Simulation summary

When RbOs2O6 (space group Fd-3m) is calculated with r2SCAN, the ΔH_f is -1.3 eV per atom.
We ran r2SCAN+rVV10 on HfBi2 (space group Fmmm, orthorhombic) and found that its ΔH_f is -0.2 eV per atom.